At the HISS level, a (010)-oriented surface of ordered In0.5Al0.5S (Ima2, no. 46) (13.5 Å thick film) shows an electron affinity of 3.6 eV. According to DFT-r2SCAN, a neutral N vacancy (next to 2 Hf, 1 Ti and 3 Zr) in HfZr2TiN4 (I-4m2) (32-atom cell) has a mean outward shift of the defect site's first shell of neighbours of 0.019 Å and a largest shift of a host atom of 0.072 Å. According to DFT-r2SCAN, the (001) surface of NiAu2Zn2 (C2/m) (10.6 Å film) has a density of states within about 0.2 eV of the Fermi level of 0.412 states/eV per atom. According to DFT-PBEsol, v_{In}^0 (next to 4 Ag, 4 In and 4 Sn) in Sn2In2Ag (I4mm, no. 107) (supercell size: 25 atoms, reference: pure elements) has a defect formation energy of 0.3 eV. At the BEEF-vdW level, Pt substituting for Rh in TaRh2Zn (I4/mmm) (1 in 16) shows a density of states within about 0.4 eV of the Fermi level of 0.372 states/eV per atom. According to DFT-PBEsol, AlNi2V (P4/mmm, no. 123) has a volume of 12 Å³/atom. According to mBJ, P_{O} in MoO2 (Fm-3m, no. 225) (on 1 of 32 sublattice sites) (remark: doubtful: the moment doesn't fit the electron count, so bands are partly filled on this k-mesh) has a net spin moment of the cell of 23.8 μB and a largest spin moment on one atom of 1.777 μB. According to optB88-vdW, Hf_{Nb} in Mo6NbTaTi (Fmm2, no. 42) (on 1 of 4 sublattice sites) (remark: doubtful: it includes the strain energy of another functional's geometry) has a substitution energy of 0.3 eV.